With hybrid DFT (HSE06), we obtain for the (101) surface of In2AlTe4 (I-42m) (11.3 Å film) (remark: doubtful: it includes the strain energy of another functional's geometry) a specific surface energy of 0.23 J/m².